When NbHf₂VO₈ [Cmm2] is calculated with optB88-vdW (remark: doubtful: it includes the strain energy of another functional's geometry), the E_form is -3.29 eV/atom.

When In₄Sb₃Se [Pmm2] is calculated with PET-OMat-S (machine-learned potential), the E_form is -0.07 eV/atom.

We ran rSCAN on W3Ta2MoAl2 [Pm] (remark: doubtful: it includes the strain energy of another functional's geometry) and found that its E_form is -0.18 eV/atom.

We ran HSE on Ir2PtAl3 [P4/mmm] and found that its E_form is -1.15 eV/atom.

We ran r²SCAN on ZnCuP₂O₇ [C2/c] and found that its E_form is -2.04 eV/atom.

We ran DFT-LDA on Sn₂WTaS₈ [P3m1] (remark: doubtful: it includes the strain energy of another functional's geometry) and found that its E_form is -0.60 eV/atom.

We ran r²SCAN on NiTeO [P4/nmm] and found that its E_form is -0.41 eV/atom.

When GaCu₃ [Fm3̄m] is calculated with LAK, the E_form is -0.08 eV/atom.

When SiGe10C3 [Imm2] is calculated with r²SCAN, the E_form is 0.61 eV/atom.

When In₂CaGeO₆ [R3̄] (R-3 order with 20% unlike pairs) is calculated with r²SCAN, the E_form is -2.13 eV/atom.

When Mo₅NbTi₂ [P4₂/mmc] is calculated with GGA-PBEsol, the E_form is -0.11 eV/atom.

We ran r²SCAN+D3(BJ) on Zr2S3Se [Fmm2] and found that its E_form is -1.45 eV/atom.

When VAu2Ag6 [C2/m] is calculated with GGA-PBEsol (remark: not the ground state), the E_form is 0.06 eV/atom.

When Cu₃AsS₄ [I4̄2m] is calculated with GGA-PBEsol, the E_form is -0.24 eV/atom. In the lab, Cu3AsS4 (enargite, Pmn21) shows a formation enthalpy of -179 kJ/mol (298.15 K).

When TaWCu2Rh2 [Imm2] is calculated with r²SCAN, the E_form is 0.04 eV/atom.

We ran DFT-LDA on Zr5Au3 [P4/mmm] (remark: doubtful: it includes the strain energy of another functional's geometry) and found that its E_form is -0.46 eV/atom.